Crystal & Symmetry & System & Theory & Remark & Result & experiment \\
\hline
RuIr$_{2}$B$_{2}$ & R3m & - & r2SCAN & - & enthalpy of formation -0.23 eV atom⁻¹ & - \\
Mn$_{3}$Ti$_{3}$O$_{8}$ & P4$_{3}$2$_{1}$2 & - & r2SCAN+U & the magnetic order is undecided & site magnetic moment (max.) 4.21 Bohr magnetons; magnetisation μ$_{0M}$ 0.22 T; ferromagnetic stabilization energy relative to the lowest competing magnetic order -34 meV per magnetic atom & - \\
Ca2CrRuO6 & P21/c & transition: Curie & r2SCAN linear response & - & Weiss constant θ from linear-response J$_{ij}$ -593 K; width of the magnon spectrum calculated by linear response 120 meV & - \\
europium monotelluride (EuTe) & P6$_{3}$/mmc & - & r2SCAN+rVV10 & - & enthalpy of formation -1.75 eV atom⁻¹ & EuTe (Fm-3m): formation enthalpy = -389.9 kJ/mol, or -2.021 eV/atom \\
Mn$_{3}$NbO$_{8}$ & Cmmm & - & r2SCAN & - & volume per atom 10.1 Å³ per atom & - \\
Y$_{2}$Ir$_{5}$B$_{4}$ & Fmmm & - & r2SCAN & - & bulk elastic modulus 232 GPa & - \\
Cs$_{2}$C$_{12}$(C$_{2}$O$_{4}$) & P-1 & - & r2SCAN+rVV10 & - & density ρ 2.75 g cm⁻³; E$_{compound}$ − E$_{competing}$ phases 99 meV per atom; crystal binding energy relative to isolated atoms 6.63 eV atom⁻¹ & - \\
orthorhombic YMnO3 & Pnma & - & HSE06 & - & spin-alignment-induced bandgap narrowing in HSE06 0.80 eV; FM-state bandgap (HSE06) 1.86 eV & - \\
V2O3F2 & Cmmm & - & HSE06 & - & computed band gap E$_{g}$ 0.00 eV & - \\
Ti$_{2}$H$_{3}$ & P4$_{2}$/nnm & - & PBE & - & volume per atom 8.3 Å³ per atom & - \\
ScOsSi & Pnma & - & r2SCAN & - & net magnetic moment μ 0.00 μB per atom & - \\
chalcopyrite copper aluminium ditelluride & - & - & r2SCAN & - & net magnetic moment μ 0.00 μB per atom & - \\
Cs$_{3}$Ni$_{2}$O$_{5}$ & C2/m & - & r2SCAN+U & - & enthalpy of formation -1.13 eV atom⁻¹ & - \\
arsenic(V) chloride (AsCl$_{5}$) & R3m & - & r2SCAN+D4 & - & volume per atom 30.7 Å³ per atom & - \\
Ba$_{2}$AsI & R-3m & - & HSE06 & - & computed band gap E$_{g}$ 1.81 eV & - \\
Lu$_{2}$Co$_{9}$Pt$_{7}$ & I4/mmm & - & PBEsol & the magnetic order is undecided & site magnetic moment (max.) 1.89 Bohr magnetons; magnetisation μ$_{0M}$ 0.78 T; unsigned degree of spin polarisation at E$_{F}$ 53 %; ferromagnetic stabilization energy relative to the lowest competing magnetic order 0.0 meV per magnetic atom & - \\